DFT results

According to DFT-r2SCAN, tetragonal barium tritelluride (BaTe3) (space group #113) has an aa component of the lattice thermal conductivity tensor at room temperature (BTE with r2SCAN force constants) of 0.59 W/(m·K), a BTE-calculated b-direction phonon thermal conductivity κph at room temperature in r2SCAN of 0.59 W/(m·K), a κL along c at room temperature (r2SCAN-BTE) of 0.69 W/(m·K), a r2SCAN BTE mean free path Λ50 at 50% thermal conductivity accumulation at room temperature of 7.1 nm, a Tr(κL)/3 of the isotopically pure material at room temperature (BTE, r2SCAN functional) of 0.62 W/(m·K) and a fractional four-phonon contribution to the inverse lifetime of heat-carrying phonons at room temperature from Boltzmann transport theory at the r2SCAN level of 10.1 %.
At the DFT-r2SCAN level, orthorhombic Co13Ga3 (space group #38) shows a volume of 11.3 Å³/atom.
At the Boltzmann equation in r2SCAN level, hexagonal InAlSeS2 (space group #169) (temperature: 300) shows an orientationally averaged κ_lat at room temperature from r2SCAN of 3.03 W/(m·K), a κ_lat along the lowest-conductivity axis (T = 300 K, BTE, r²SCAN) of 2.75 W/(m·K), a max-to-min anisotropy ratio of the phonon thermal conductivity at room temperature from r²SCAN BTE calculations of 1.30, a r2SCAN BTE mode-averaged phonon linewidth normalized by frequency at room temperature of 1.76 % and a relative coherence contribution to the lattice thermal conductivity at room temperature (BTE, r2SCAN) of 5.91 %.
According to r2SCAN, with independent particles, rhombohedral MnPd12Cu6 (space group #148) has a k (film, λ = 193 nm) of 1.54 and an index of refraction of the film at 193 nm of 0.98.
At the DFT-PBEsol level, the (001) surface of LaNb2Ge2 (space group I4/mmm) shows a surface energy per unit area of 1.68 J/m².
According to DFT-r2SCAN, cubic In4GeS4 (space group #205) has a rigidity modulus of 19 GPa and a Young's modulus of elasticity of 49 GPa.
According to r2SCAN+rVV10, hexagonal Er2CTe (space group #194) has a rigidity modulus of 68 GPa and a Young's modulus of elasticity of 167 GPa.
At the DFT-r2SCAN level, monoclinic AsS2 (space group #5) shows a magnetic moment of 0.00 Bohr magnetons per atom.
At the r2SCAN+DMFT at 600 K with a fixed double counting, paramagnetic, with an assumed rate for phonons level, orthorhombic MnFe2B4 (space group #71) shows an electrical resistivity at 600 K from dynamical mean-field theory of 119 μΩ cm and a paramagnetic DMFT Seebeck coefficient at 600 K of 1 μV K⁻¹.
At the DFT-r2SCAN level, monoclinic PbGd2Se4 (space group #10) shows a K0 of 44 GPa.
According to r2SCAN+rVV10, γ-Na2BeF4 (space group Pnma) has a rigidity modulus of 23 GPa and a Young's modulus of elasticity of 59 GPa.
At the TASK level, rhombohedral Zn3Al2Se6 (space group #146) shows a calculated offset of the lowest direct gap above the band gap from the TASK meta-GGA of 0.01 eV.
At the DD-r2SCANH with spin-orbit coupling level, Mg2CdZn2Te5 (space group C2) shows a difference between the lowest direct and fundamental band gaps (E_dir − Eg) in DD-r2SCANH of 0.00 eV.
At the r2SCAN+rVV10 level, a (112) slab of tetragonal Al2BiSb (space group #115) shows a surface energy per unit area of 0.67 J/m².
At the DFT-r2SCAN level, a (210) slab of tetragonal Nb5Si4 (space group #92) shows a surface energy per unit area of 1.99 J/m².
At the strained cells' stresses (r2SCAN) level, CuAu-type copper indium sulfide shows a longitudinal modulus M passed to AMSET of 110 GPa.
At the PBE0 level, triclinic sodium orthostannate (Na4SnO4) (space group #2) shows a magnetic moment of 0.00 Bohr magnetons per atom.
At the DFT-r2SCAN level, monoclinic Pd2SnAs (space group #14) shows a formation energy of -0.41 eV per atom.
According to DFT-r2SCAN, orthorhombic LaNi4Pt (space group #65) has a volume of 14.9 Å³/atom.
According to DFT-r2SCAN, the (001) surface of BaCu4As3 (space group P4/mmm) has a workfunction of 1.41 eV.
At the DD-RSH-CAM with spin-orbit coupling level, stannite-type CuZn2GaSe4 shows a calculated band gap of 2.31 eV.
At the Boltzmann equation in r2SCAN+U level, trigonal NiAsO3 (space group #162) (temperature: 300, grain: 50) shows a mean fractional linewidth ⟨Γ/ω⟩ at room temperature from the r2SCAN+U phonon Boltzmann equation of 1.36 % and a wave-like tunneling fraction of the lattice thermal conductivity at room temperature from the Boltzmann transport equation with r2SCAN+U of 1.26 %.
According to DFT-r2SCAN, tetragonal Al2SbAs (space group #122) has a rigidity modulus of 38 GPa and a Young's modulus of elasticity of 96 GPa.
According to DFT-r2SCAN, monoclinic Co3Al2B2 (space group #10) has a formation energy of -0.37 eV per atom.
At the HSE06 with spin-orbit coupling where it matters, over all directions level, AuInS2 (space group I-42d) shows an effective mass of electrons of 0.07 m0.
At the a learned potential, harmonic, on a structure that the potential relaxed and DFT didn't level, monoclinic Fe3CrV4O16 (space group #10) shows a frequency of the softest zone-centre optic mode with a machine-learning interatomic potential (negative when imaginary) of 101 cm^-1, a highest Γ-point phonon frequency without LO-TO splitting (machine-learning potential) of 990 cm^-1, a MLIP-predicted frequency of the softest cell-doubling mode (negative for an unstable mode) of 67 cm^-1, a most negative phonon frequency (MLIP, 0 if no imaginary modes) of 0 cm^-1, a MLIP maximum phonon frequency of 997 cm^-1 and an average phonon frequency from a machine-learning interatomic potential of 411 cm^-1.
According to HSE06, on the structure from r2SCAN+U, MgMo2O5 (space group Cmcm) has an ion-clamped dielectric constant of 4.76.
According to DFT-r2SCAN, GeVO2 (space group R-3m) has a ρ of 5.43 g/cm^3, a ΔE vs. competing phases of 184 meV per atom, a cohesive energy Ec of 5.38 eV per atom and an electronic DOS g(EF) of 0.18 per eV per atom.
According to DFT-r2SCAN, tetragonal Ag2MgGeS4 (space group #111) has a largest eigenvalue of κ_lat (r2SCAN, phonon BTE, T = 300 K) of 1.36 W/(m·K).
At the Slack's formula on r2SCAN's elastic constants level, B3 beryllium telluride shows a κ_lat at room temperature from Slack's equation of 29.2 W/(m·K).
According to DFT-r2SCAN, tetragonal Pt5Au4 (space group #139) has a ρ of 20.07 g/cm^3, a ΔE vs. competing phases of 52 meV per atom, a cohesive energy Ec of 4.63 eV per atom and an electronic DOS g(EF) of 0.63 per eV per atom.
At the phonons alone in r2SCAN, at 300 K level, rhombohedral HfZrCN (space group #160) shows an electron λ_mfp (300 K, r2SCAN) of 9.2 nm.